Simulation summary

According to LDA, Zn₃PSb [Cmme] (at 16 gigapascals) has a DOS within ~0.4 eV of EF of 0.213 states/eV per atom. At the PBEsol level, W₈SiCN₆ [Fmm2] (uniaxial strain ε = -3% along [100]) shows a DOS within ~0.4 eV of EF of 0.419 states/eV per atom, a strain-induced change in total energy of 17.65 meV/atom and a uniaxial normal stress (compression negative) of -17.24 GPa.